Calculated properties

Formula & Space group & Method & Theoretical smallest direct gap [eV] \\
\hline
PbMg2SeTe2 & Imm2 & PBEsol & 1.564 \\